Calculated properties

## Cr<sub>3</sub>Fe<sub>5</sub> [Cmmm]
optPBE-vdW results
remark: doubtful
density of states within about 0.2 eV of the Fermi level: 1.104 states/eV per atom
spin polarisation near the Fermi level: -19.10 %
largest spin moment on one atom: 1.161 μB